First-principles data

Task: estimate the DFT-r2SCAN result for an O atom (bonded to 1 In and 2 Ga at 1.82 to 2.09 Å) in amorphous InGaZnO4 (a-InGaZnO4) (defect-free, quenched sample 2) (remark: such values missed their lab check; a learned potential made the glass).
Answer: ¹⁷O quadrupole coupling C_Q (eQV_zz/h) 4.93 MHz and EFG asymmetry parameter η 0.38